Within r²SCAN+rVV10, butanoic acid adsorbed on clean (110) surface of tungsten (1.13 nm² cell) (remark: the adsorbed molecule has a nearly broken bond) is found to have a shortest carbon–tungsten distance, from the molecule to the surface of 2.20 Å, a shortest oxygen–tungsten distance, from the molecule to the surface of 2.10 Å, an adsorption-induced elongation of the molecule's longest-stretched C-O bond of 21 % and a net Bader charge on the adsorbed molecule of -1.08 e.